Rh7Pt (Fm-3m) by PET-OMAD-S (machine-learned potential) → bulk modulus 283 GPa